Calculated properties

## nitrogen-on-oxygen substitutional defect in InGaZnO4 (amorphous), at an O site originally bonded to Ga at 1.88 Å, Zn at 2.06 Å, Ga at 2.15 Å, In at 2.18 Å, Fermi level at the conduction band minimum, against ½N2 and ½O2
HISS results
remark: a learned potential made the glass; not checked against measurements, and a related check on crystals missed; a single hole may be bound too weakly; one site in one model; may include the glass's own relaxation
charged-state formation energy (q = 0): 4.65 eV

## Ti(CH3NCH2)(N(CH3)2)Cl2 adsorbed on Al-terminated γ-TiAl(110)
RPBE//rev-vdW-DF2 results
remark: the same calculation in rev-vdW-DF2 missed its lab check
ΔE_form, energy zero set by solid Ti and CH4, NH3, HCl and H2 gases: 1.31 eV

## RuO(PhEt) adsorbed on Ru(0001), PhEt: ethylbenzene
r2SCAN+rVV10//rev-vdW-DF2 results
remark: the same calculation in rev-vdW-DF2 missed its lab check
energy of formation from Ru(s), CH4(g), H2O(g) and H2(g): 7.24 eV

## TiCp2 adsorbed on Si-terminated C54-TiSi2(111)
r2SCAN+rVV10//rev-vdW-DF2 results
remark: the same calculation in rev-vdW-DF2 missed its lab check
reaction energy of formation from solid titanium, gaseous CH4 and gaseous H2: 10.32 eV

## HCOO on CH2CHCH2-precovered Rh(111) (3.0 CH2CHCH2/nm²), A = 1.01 nm²
RPBE//rev-vdW-DF2 results
remark: the same calculation in rev-vdW-DF2 missed its lab check on clean surfaces
E_form (ref. H2O(g), CH4(g), H2(g)): 2.27 eV
change in E_ads with respect to the pristine surface (positive = less strongly bound): 0.27 eV

## Ir(CH3C(O)CHC(CH2)O)(ads) on IrAl(110) (Al/Ir-terminated)
RPBE//rev-vdW-DF2 results
remark: the same calculation in rev-vdW-DF2 missed its lab check
energy of formation from Ir(s), CH4(g), H2O(g) and H2(g): 8.03 eV

## CF3C(O)CCO adsorbed on Ir(211)
r2SCAN+rVV10//rev-vdW-DF2 results
remark: the same calculation in rev-vdW-DF2 missed its lab check
E_f (vs. H2O(g), CH4(g), HF(g), H2(g)): 6.55 eV

## N occupying the oxygen site in amorphous 5:1:3 In-Ga-Zn oxide, nearest neighbors of the original O atom: Zn (1.99 Å), In (2.08 Å), Zn (2.12 Å), In (2.19 Å), EF = EC, vs. ½N2 and ½O2
HISS results
remark: a learned potential made the glass; not checked against measurements, and a related check on crystals missed; a single hole may be bound too weakly; one site in one model; may include the glass's own relaxation
charged-state formation energy (q = 0): 4.69 eV

## SiFI on the Si-terminated (110) surface of Mo3Si
RPBE//rev-vdW-DF2 results
remark: the same calculation in rev-vdW-DF2 missed its lab check
E_f (vs. HF(g), SiH4(g), HI(g), H2(g)): -2.20 eV

## Rh(PF3)3 adsorbed on Si-terminated MnP-type RhSi(011) (axes b < a < c)
r2SCAN+rVV10//rev-vdW-DF2 results
remark: the same calculation in rev-vdW-DF2 missed its lab check
energy of formation from Rh(s), HF(g), PH3(g) and H2(g): -8.91 eV

## N occupying the oxygen site in amorphous 3:1:2 In-Ga-Zn oxide, at an O site originally bonded to Zn at 1.94 Å, Ga at 1.95 Å, Zn at 2.06 Å, In at 2.24 Å, Fermi level at the conduction band minimum, against ½N2 and ½O2
hybrid DFT (HSE06) results
remark: a learned potential made the glass; not checked against measurements, and a related check on crystals missed; a single hole may be bound too weakly; one site in one model; may include the glass's own relaxation
charged-state formation energy (q = 0): 4.69 eV

## cyclo[CCCHCHCH] adsorbed on Al-terminated Al3Ti(110)
RPBE//rev-vdW-DF2 results
remark: the same calculation in rev-vdW-DF2 missed its lab check
formation energy referenced to gas-phase CH4 and H2: 7.27 eV